Task: estimate the GGA-PBEsol result for In₂N₇Sc₅ in Immm, orthorhombic.
Answer: a 3.212 Å, b-axis lattice constant 4.531 Å, c 22.32 Å, crystal density 5.648 g/cm3, average distance from each atom to its closest neighbor 2.230 Å and shortest Sc nearest-neighbour distance 2.194 Å

Task: estimate the GGA-PBEsol result for half-Heusler FeSbV (at the lattice parameters of NbFeSb) (remark: without LO-TO splitting).
Answer: highest phonon wavenumber at q = 0 (without LO–TO splitting) 246 cm^-1

Q: What does HSE06@PBE give for B₂Ga₂N₃P in Pmm2, orthorhombic (P = 2 GPa)?
A: The calculated smallest direct gap is 2.856 eV.

Task: estimate the GGA-PBEsol result for lithium niobate in C2/m, monoclinic (+1% [010] uniaxial strain, lateral dimensions fixed).
Answer: harmonic average of the effective mass of holes over crystal directions 1.457 m_0, elastic strain energy 0.766 meV per atom and σ_uniaxial (tensile > 0) 2.038 GPa

Q: What does revPBE give for yttrium oxytelluride in I4/mmm, tetragonal ((001) plane strained biaxially by +2%)?
A: The calculated smallest direct gap is 2.237 eV.

Task: estimate the PET-OMat-S (machine-learned potential) result for AlIn in Pm3̄m, cubic.
Answer: total-energy difference E − E_P4/mmm 51.31 meV per atom

Q: What does GGA-PBEsol give for NiZr₂ in I4/mcm, tetragonal (P = 6 GPa)?
A: The relative change in volume ΔV/V0 is -4.199 %.

Q: What does r2SCAN+rVV10 give for Sn2Ge2SeTe3 in Pm (-0.5% biaxial strain in the (001) plane)?
A: The atomic volume is 28.9 A^3/atom.